Computed values

| crystal | space group | case | functional | theoretical minimum vertical band gap [eV] |
|---|---|---|---|---|
| W2SeTe3 | C2/m, #12 | 2D sheet, 1-layer slab | GLLB-SC | 1.679 |